Calculated properties

Q: What does SevenNet-l3i5 (machine-learned potential) give for the (100) surface of Sr2MgWO6 [I4/m] (5.6 Å film)?
A: The surface formation energy is 1.03 J m⁻².

Q: What does PET-OMat-S (machine-learned potential) give for the Cs2Ni3Se4(110) surface [Fmmm, #69] (thickness t = 8.1 Å)?
A: The surface formation energy is 0.57 J m⁻².

Q: What does GGA-PBEsol give for the face-centered cubic Ir(001) surface (thickness t = 3.8 Å)?
A: The surface formation energy is 3.29 J m⁻².

Q: What does MACE-MPA-0 (machine-learned potential) give for the (100) surface of BaSeO4 [Pnma] (13.7 Å film)?
A: The surface formation energy is 0.58 J m⁻².

Q: What does GGA-PBEsol give for the BeSnAs2(11-20) surface [R3m, #160] (thickness t = 7.9 Å) (remark: doubtful: it includes the strain energy of another functional's geometry)?
A: The surface formation energy is 0.71 J m⁻².

Q: What does GGA-PBEsol give for the (001) surface of Co [Fm-3m] (8.7 Å film)?
A: The surface formation energy is 2.93 J m⁻².
When Co (Fm-3m) is measured, the mean surface energy is 1.95 J/m² (solid-vapour, near melting point).

Q: What does LAK give for the Pb2SeTe(11-20) surface [R-3m, #166] (thickness t = 8.9 Å) (remark: doubtful: it includes the strain energy of another functional's geometry)?
A: The surface formation energy is 0.21 J m⁻².

Q: What does GGA-PBEsol give for the TaCu(10-10) surface [R-3m, #166] (thickness t = 4.8 Å)?
A: The surface formation energy is 2.09 J m⁻².

Task: estimate the PET-OMAD-S (machine-learned potential) result for the W3Mo2(010) surface [Fmmm, #69] (thickness t = 6.7 Å).
Answer: surface formation energy 3.35 J m⁻²

Q: What does GGA-PBEsol give for the KYF4(11-20) surface [R-3m, #166] (thickness t = 5.9 Å)?
A: The surface formation energy is 0.44 J m⁻².

Q: What does MACE-MPA-0+D3(BJ) (machine-learned potential) give for the anatase TiO2(100) surface [I4_1/amd, #141] (thickness t = 7.6 Å)?
A: The surface formation energy is 0.82 J m⁻².
In experiments on TiO2 (anatase, I41/amd), the mean surface energy is 0.7 J/m².

Q: What does GGA-PBE give for the Ta3MoCo2(110) surface [Fmm2, #42] (thickness t = 6.4 Å)?
A: The surface formation energy is 2.82 J m⁻².